Ba2PdAg3Sb4 (space group P-4m2), neutral Ag interstitial, 30-atom cell by r2SCAN+SOC (remark: doubtful) -> density of states within about 0.4 eV of the Fermi level 0.350 states/eV per atom